Computed values

Calculations on Cd3HgS2Se2 (space group Pmm2) (+1.5% biaxial strain in the (100) plane) with Stillinger-Weber (force field) yield a volume of 26.9 Å³/atom.

Calculations on BAlN2 (space group P-4m2) with HSE06@PBE yield a calculated smallest direct gap of 4.445 eV.

With MACE-MPA-0 (machine-learned potential), we obtain for BaAu$_2$PbO$_4$ (space group C2/m, monoclinic) (+0.75% biaxial strain in the (001) plane) an energy relative to the unstrained cell of 0.342 meV/atom and a mean in-plane stress, positive in tension of 0.316 GPa.

Calculations on Pb$_2$SnS$_2$Se (space group Imm2, orthorhombic) with r2SCAN meta-GGA yield a volume of 26.7 Å³/atom.

Calculations on full-Heusler Ni$_2$MnSn (-0.75% biaxial strain in the (111) plane) with DFT (PBEsol) yield a density of states within about 0.2 eV of the Fermi level of 0.648 states/eV per atom, a mean Fermi velocity of 4.425 10⁵ m/s, a spin polarisation near the Fermi level of -28.69 %, a largest spin moment on one atom of 3.457 μB, an energy relative to the unstrained cell of 1.549 meV/atom and a mean in-plane stress, positive in tension of -2.414 GPa.

Calculations on SnHfS$_2$Te$_2$ (space group Pm, monoclinic) with PBE+D3(BJ) yield a mean distance from the Hf site to its 3 nearest neighbours of 2.493 Å.

With DFT (PBE), we obtain for SiGe$_5$P$_8$ (space group Pm, monoclinic) an energy of formation of 0.19 eV/atom.

Calculations on a sheet of InGaS2 (+0.5% biaxial strain in its plane) with r2SCAN meta-GGA (remark: without LO-TO splitting) yield a top optical phonon of 331 cm-1.

Calculations on Sn2GeSi (space group P3m1) (at 4.5 GPa) with DFT (PBE) yield a volume of 26.7 Å³/atom.

With rSCAN, we obtain for α-Zr a density of states within about 0.2 eV of the Fermi level of 0.864 states/eV per atom and a mean Fermi velocity of 3.721 10⁵ m/s.

Calculations on CaIn (space group I4/mmm, tetragonal) with RPBE yield a calculated band gap of 0.00 eV.

Calculations on CoCu$_2$Al (space group R$\bar{3}$m, rhombohedral) with DFT (PBEsol) yield a volume of 12.0 Å³/atom.